With r2SCAN, we obtain for Li$_4$CuNBrCl in Imm2 (remark: doubtful) a conduction-band effective mass of 0.43 m_e. With PBEsol+U, we obtain for ZnIn2Te2Se2 in C2 a conduction-band effective mass of 0.10 m_e. Calculations on NaAgHgGeSSe3 in P1 with LDA (remark: doubtful: the gap is so narrow that the bands may be inverted) yield a conduction-band effective mass of 0.10 m_e. With PBEsol, we obtain for RbNaPdC$_2$ in P3m1 a conduction-band effective mass of 0.34 m_e. With PBEsol, we obtain for Ba$_6$S$_5$Te in C2/m (remark: doubtful) a conduction-band effective mass of 0.41 m_e. With HISS, we obtain for LaGaTeSe in Pmc2$_1$ a conduction-band effective mass of 0.41 m_e. Calculations on CsMgBeI$_5$ in P1 with r2SCAN yield a conduction-band effective mass of 0.35 m_e. Calculations on CsSbS$_2$ in R$\bar{3}$m with TASK yield a conduction-band effective mass of 0.30 m_e. With HSE06, we obtain for In$_3$Al$_2$AsSb$_4$ in R3m a conduction-band effective mass of 0.05 m_e. With HSE06, we obtain for MgCd$_3$Zn$_2$O$_6$ in P3m1 a conduction-band effective mass of 0.25 m_e. Calculations on CuZnAlSe$_3$ in Cm with TASK yield a conduction-band effective mass of 0.19 m_e. With LDA, we obtain for Li7O2Cl3 in I4/mmm a conduction-band effective mass of 0.56 m_e.